First-principles data

| Formula | Symmetry | Theory | Distance to the next valence band [eV] |
|---|---|---|---|
| cesium silver iodide CsAgI2 | I4/mcm | r²SCAN+rVV10 | 0.00 |
| C6H4Cl2 | P21/c | r²SCAN+rVV10 | 0.00 |
| strontium aluminum phosphide Sr3AlP3 | Cmce | r²SCAN+rVV10 | 0.00 |
| rubidium lithium silver bromide RbLiAg2Br4 | I222 | r²SCAN+rVV10 | 1.41 |